Simulation summary

We ran r2SCAN+rVV10 on BCl₃ on 1 ML OH-capped Si(111) (one OH atop each top Si) (adsorbed without dissociation, 0.87/nm²) (remark: an idealized termination; a bond of the surface opens) and found that its shortest bond from adsorbate B to surface O is 1.37 Å, its shortest hydrogen bond (O-H···Cl, from the surface's H to the acceptor) is 1.96 Å and its largest change in B-Cl bond length on adsorption is 0.257 Å.